Computed values

At the r2SCAN level, TiSi2O6 (space group C2) shows a hole effective mass (harmonic mean over directions) of 2.760 m_e.